- aqueous H3PO4 cleavage of the Si-O bond of Si(OH)2-O in a Si(OH)2O(SiH2O)4 ring cluster for SiO2, microsolvated by 3 extra waters, 1 mol/L etchant, associative route: PBE0-D3(BJ)/SMD//B3LYP-D4 (remark: this method missed its lab check) free energy of intermediate 1 (adduct) at 25 °C with respect to the separated reactants 41.4 kJ mol⁻¹
- breaking of the B-O bond in a cluster model of B2O3, B(OH)2-OB(OH)2, on reaction with H3PO4 in the aqueous phase, microsolvated by 3 extra waters, 1 mol/L etchant, associative route: ωB97M-V/SMD//B3LYP-D4 (remark: this method missed its lab check) free energy of intermediate 1 (adduct) at 25 °C with respect to the separated reactants 34.1 kJ mol⁻¹
- H3PO4-aided B-N bond scission by H2O in B(OH)2-NHBH2 (cluster representing boron nitride), aqueous phase, microsolvated by 3 extra waters, 1 mol/L etchant, associative route: LC-ωPBE-D3(BJ)/SMD//B3LYP-D4 (remark: this method missed its lab check) free energy of intermediate 1 (adduct) at 25 °C with respect to the separated reactants 55.1 kJ mol⁻¹
- Si-O bond breaking by F⁻(aq) in SiO2 modeled as a SiF3-OSiH3 cluster, microsolvated by 6 extra waters, 1 mol/L etchant, associative route: PBE0-D3(BJ)/SMD//B3LYP-D4 (remark: this method missed its lab check) free energy of intermediate 1 (adduct) at 25 °C with respect to the separated reactants -29.4 kJ mol⁻¹, ΔG_TS2 relative to the free reactants (Si-O bond forming, T = 25 °C) -6.9 kJ mol⁻¹, second-intermediate free energy referenced to the free reactants (adduct, 25 °C) -29.8 kJ mol⁻¹, ΔG(INT3, adduct) vs. separated reactants at 25 °C -12.2 kJ mol⁻¹, ΔG of adduct intermediate IM4 with respect to the separate reactants at 25 °C -12.1 kJ mol⁻¹, Gibbs free energy of the fifth transition state (Si–O bond cleavage) relative to the separated reactants at 25 °C -0.7 kJ mol⁻¹